Simulation summary

With DFT (PBEsol), we obtain for the (110) surface of V5Al4 (I4/mmm) (18.4 Å film) a surface energy of 1.9 J/m². Calculations on the (110) surface of zinc-blende CdSe (8.6-Å-thick slab) with DFT-LDA yield a surface energy of 0.4 J/m². Calculations on the (0001) surface of Nb2V3Mo2 (R-3m) (18.7 Å film) with r2SCAN meta-GGA yield a surface energy of 3.0 J/m². Calculations on the (10-10) surface of trigonal SnIn2Rh2 (No. 164) (11.5-Å-thick slab) with DFT (PBEsol) yield a surface energy of 1.5 J/m². With HSE06 hybrid DFT, we obtain for the (11-20) surface of MoAlN2 (P3m1) (4.5 Å film) (remark: doubtful: it includes the strain energy of another functional's geometry) a surface energy of 1.3 J/m². With HSE06 hybrid DFT, we obtain for the (100) surface of Ta3NbP4 (Imm2) (6.6 Å film) (remark: doubtful: it includes the strain energy of another functional's geometry) a surface energy of 2.7 J/m². Calculations on the (11-20) surface of Rh2Co5Ni (R3m) (3.8 Å film) with r2SCAN meta-GGA (remark: doubtful: it includes the strain energy of another functional's geometry) yield a surface energy of 2.4 J/m². Calculations on the (110) surface of cubic ZnAgPtSc (No. 216) (9.0-Å-thick slab) with r²SCAN+rVV10+SOC yield a surface energy of 1.4 J/m².